Within DFT-r2SCAN, the (011) facet of NbSiTa (space group Fmmm) is found to have a non-dissociative CH4 adsorption energy with the r2SCAN functional of -0.27 eV.